First-principles data

## a single Ir adatom at a B step (with a triangular microfacet), with W in every second site of its edge, of Ir(111)
r²SCAN+rVV10 results
remark: the added element's arrangement is assumed
step attachment energy at the ascending step edge, relative to the terrace (negative if bound to the step): -1.326 eV

## single Cu adatom at an Ta-substituted A-type step of Cu(111), with every second edge atom replaced by Ta
RPBE results
remark: the added element's arrangement is assumed
step attachment energy at the ascending step edge, relative to the terrace (negative if bound to the step): -0.815 eV

## single Rh adatom at an Ag-substituted A-type step of Rh(111), with every second edge atom replaced by Ag
r²SCAN+rVV10 results
remark: the adatom is metastable, as it's lower once it enters or rearranges the surface; the slab's magnetism may be an artefact; the added element's arrangement is assumed
step attachment energy at the ascending step edge, relative to the terrace (negative if bound to the step): -0.939 eV

## a single Mo adatom at a close-packed step, with W in every second site of its edge, of Mo(110)
RPBE results
remark: the added element's arrangement is assumed
step attachment energy at the ascending step edge, relative to the terrace (negative if bound to the step): -0.568 eV